| compound | system | method | remark | result |
|---|---|---|---|---|
| Nb3Ga/CdSe(000-1) metal-semiconductor junction | - | r²SCAN with HSE06 band edges | this method failed its lab check | electron Schottky barrier 0.36 eV; hole Schottky barrier 1.06 eV |
| AlB2(0001) on a Li2Te(111) substrate | - | r²SCAN+rVV10 | this method failed a lab check: work of separation | ideal work of separation 0.54 J m⁻² |
| Fe(110)/Ta-terminated ε-Fe2N-structured Ta2N(10−11) | - | r²SCAN+rVV10 | - | interfacial separation 1.37 angstrom |
| HfGe/6H-SiC(0001) metal-semiconductor junction | - | r²SCAN | - | interface energy 1.94 J m⁻² |
| P63/mmc Ti2AlC(0001) on Pnma Ca2Sn(100) | - | r²SCAN+rVV10 | this method failed a lab check: work of separation | ideal work of separation 1.69 J m⁻² |
| F-43m InAs(110) on I-42d CuInTe2(110) | - | r²SCAN+rVV10 with dielectric-dependent hybrid r²SCAN band edges | - | valence-band edge of InAs above that of CuInTe2 -0.32 eV |
| Ag(100) on a Dy2O3(110) substrate | - | r²SCAN+rVV10 | this method failed a lab check: work of separation | ideal work of separation 0.91 J m⁻² |
| Cu(001) on RhSi(001) (FeSi structure) | - | r²SCAN+rVV10 | - | ideal work of separation 2.89 J m⁻²; work of adhesion Wad (at most 2γ_metal) 2.89 J m⁻²; θc 64 °; interfacial separation 1.76 angstrom |
| interfacial Se_Ge or Se_Si defect in the Si0.75Ge0.25/Si(110) heterostructure | 0.6×10¹⁴ per cm² | r²SCAN | the alloy is an ordered stand-in | interfacial segregation energy (Si bulk reference) -0.07 eV; bulk-to-interface segregation energy ΔE_seg (Si0.75Ge0.25 bulk reference) 0.02 eV |
| TaN(10-10) [P-6m2] on a MnSb(10-10) substrate | - | r²SCAN+rVV10 | - | ideal work of separation 0.49 J m⁻²; minimum distance across the interface d_min 3.15 angstrom; contact potential difference Φ(TaN) − Φ(MnSb) 0.87 eV |
| ZnS1−xSex (x = 0.5)/Ge heterojunction, pseudomorphic on GaAs0.8125P0.1875(110) | - | HSE06 with spin–orbit coupling | this method failed a lab check: barrier for electrons | conduction-band edge of Ge above that of ZnS0.5Se0.5 -0.089 eV |
| Cs2PtCl6(110) on a HfSe3(10-1) substrate | - | r²SCAN+rVV10 | - | ideal work of separation 0.28 J m⁻²; minimum distance across the interface d_min 2.83 angstrom; interface dipole Δ -0.25 eV |